First-principles data

- Y2Re4Si2BC (space group C2/m): RPBE (remark: doubtful: the cell and its end members may not have kept one structure) excess enthalpy over a mechanical mixture of Cmcm YRe<sub>2</sub>SiC and Cmcm YRe<sub>2</sub>SiB -13.17 meV per atom